Simulation summary

| Formula | Space group | System | Theory | Remark | log10 of the equilibrium concentration of dissolved Ar in atoms per host atom at 100 °C | log10 of the equilibrium concentration of dissolved Ar in atoms per host atom at 400 °C | log10 of the equilibrium concentration of dissolved Ar in atoms per host atom at 800 °C |
|---|---|---|---|---|---|---|---|
| cubic Ir | Fm-3m, #225 | Ar interstitial, p(Ar) = 1 bar, compound formation neglected | r2SCAN+rVV10 on rescaled r2SCAN geometries | not checked against measurements; the small cell strains the interstitial, raising its energy | -219.7 | -125.0 | -81.1 |
| orthorhombic TiSi2 | Cmcm, #63 | Ar interstitial, p(Ar) = 1 bar, compound formation neglected | r2SCAN+rVV10 on rescaled r2SCAN geometries | not checked against measurements; the lowest interstitial has a host atom off its site, which may take a high barrier to reach; the small cell strains the interstitial, raising its energy | -152.3 | -87.6 | -57.5 |
| ZrN | Fm-3m | interstitial Ar, Ar takes a site of N and pushes that atom out, under 1 bar of Ar, if no compound forms | PBEsol on rescaled r2SCAN geometries | not checked against measurements; the small cell strains the interstitial, raising its energy | -174.7 | -99.8 | -65.0 |